First-principles data

calcium copper iridium oxide (Ca2CuIrO6) (space group No. 12)
functional: r²SCAN+U
highest spin moment in any atom-centred sphere: 1.09 Bohr magnetons

AgHgBrF2 (space group P21/m)
functional: r²SCAN+rVV10
electron effective mass at 12° from the a axis: 0.30 m_e
electron m* at 12° relative to the a–b plane normal: 0.33 m_e
effective mass of electrons along the crystallographic b axis: 0.41 m_e

Rh3CuB2 (space group Ibam)
functional: r2SCAN
imaginary dielectric function ε_2 (interband only) at 0.5 eV: 63
imaginary dielectric function ε_2 (interband only) at 0.75 eV: 34
imaginary dielectric function ε_2 (interband only) at 1 eV: 36
imaginary dielectric function ε_2 (interband only) at 1.25 eV: 33
imaginary dielectric function ε_2 (interband only) at 1.5 eV: 25
imaginary dielectric function ε_2 (interband only) at 2 eV: 18

K3InNp2S6 (space group C2/m)
functional: r²SCAN+rVV10
volume per atom: 26.1 Å^3/atom

SrPtRhO6 (space group P312)
functional: r2SCAN
avg. Bader vol. (Sr): 17.7 Å3
avg. Bader vol. (Pt): 12.1 Å3
avg. Bader vol. (Rh): 10.3 Å3
avg. Bader vol. (O): 14.2 Å3

barium chromium oxide (BaCrO3) (space group No. 20)
functional: r²SCAN+U
minimum Cr–O interatomic distance: 1.86 Å
minimum Ba–O interatomic distance: 2.78 Å

Fe3Pd intermetallic (space group No. 123)
functional: r2SCAN
imaginary dielectric function ε_2 (interband only) at 3 eV: 14
imaginary dielectric function ε_2 (interband only) at 5 eV: 5.7

ScRu2Si2 (space group I4/mmm)
functional: r2SCAN
avg. Bader charge (Sc): 1.70 e
avg. Bader charge (Ru): -1.26 e
avg. Bader charge (Si): 0.41 e

C13H11AgClN3 (space group No. 2)
functional: r²SCAN+rVV10
hull distance: 255 meV per atom
atomisation energy per atom: 5.00 eV per atom
crystallographic density D_x: 1.97 g/cm^3

sodium magnesium thorium telluride (Na2MgThTe4) (space group No. 10)
functional: r²SCAN+rVV10
hull distance: 27 meV per atom
atomisation energy per atom: 3.80 eV per atom
crystallographic density D_x: 5.41 g/cm^3
formation energy with SOC: -1.241 eV per atom

HfNi2P2 (space group P-3m1)
functional: r2SCAN
volume per atom: 14.1 Å^3/atom

La4CuGa (space group P21/m)
functional: r2SCAN
width of the hyperbolic frequency range: 0.00 eV
mean interband ε″ (800–2500 nm): 50